Simulation summary

crystal	case	method	remark	result
p(2×2) asymmetric-dimer phase of clean Si0.5Ge0.5(100)	surface Si atom (bonded to Si and 2 Ge, and to P of the adsorbate; 0.7 Å below the adsorbate-free surface's top heavy atom) beside intact adsorbed PH3, coverage 0.82 per nm²	r2SCAN+rVV10	one random arrangement of the alloy	bond length Si-Si 2.35 Å; shortest bond length Si-Ge 2.41 Å; longest bond length Si-Ge 2.52 Å; bond length Si-P (to the adsorbate) 2.29 Å
bare TiSi2 (001) substrate (C54 phase)	surface Si atom (bonded to Si and 4 Ti, and to Hf of the adsorbate; 0.2 Å below the adsorbate-free surface's top heavy atom) beside intact adsorbed HfCp(NMe2)3, coverage 0.64 per nm²	r2SCAN+rVV10	the thin slab distorts; the surface is metastable, as it has a lower form; partly dissociated, with a bond stretched by over 18%; at best metastable, as a reacted form is lower	bond length Si-Si 2.43 Å; shortest bond length Si-Ti 2.49 Å; longest bond length Si-Ti 3.03 Å; bond length Si-Hf (to the adsorbate) 2.71 Å